O$_{\mathrm{N}}$ in VCa$_{3}$N$_{3}$ (Cmcm, orthorhombic) (site 8g at 0.19 0.62 0.25) was studied in HSE06, where its charge-state transition level (+1/0) referenced to the VBM equals 1.30 eV and its charge-state transition level (+1/0) under the CBM equals 0.59 eV.

Within HSE06, H$_{\mathrm{i}}$ in GaScMgO$_{4}$ (Imma, orthorhombic) is found to have a charge-state transition level (+1/−1) referenced to the VBM of 4.34 eV and a charge-state transition level (+1/−1) under the CBM of 0.44 eV.